Crystal	Space group	Case	Functional	Remark	Result
HfSn2GeO8	Immm	-	mBEEF	-	mean electron effective mass 0.29 electron masses
rock salt indium phosphide	Fm-3m, no. 225	silicon dopant on an indium site, 1 in 16	r2SCAN	-	lattice constant a 5.466 Å; mean distance from the doped site to its 6 nearest neighbours 2.487 Å; change in volume per atom -1.421 %
Nb2Rh3Zn	P4/mmm, no. 123	-	PBEsol	-	density of states within about 0.4 eV of the Fermi level 0.769 states/eV per atom
Ni4Cu4AlIn5	Amm2	-	r2SCAN	-	formation energy -0.06 eV per atom
orthorhombic CaGe2O5	-	gallium dopant on a germanium site (5-fold site), 1 in 8	PBE0	doubtful	computed widest gap near the Fermi level 2.758 eV
ScAu2Al	Fm-3m, no. 225	neutral gold vacancy defect, 32-atom cell	mBEEF	-	density of states within about 0.4 eV of the Fermi level 0.426 states/eV per atom
(1 1 0)-oriented Ta5W4Cu surface	P4/mmm, no. 123	6.8 Å film	r²SCAN+SOC	-	density of states within about 0.2 eV of the Fermi level 0.930 states/eV per atom
(0 1 0)-oriented CaNi2In2 surface	C2/m, no. 12	8.0 Å film	PBEsol	-	surface energy 1.13 J/m²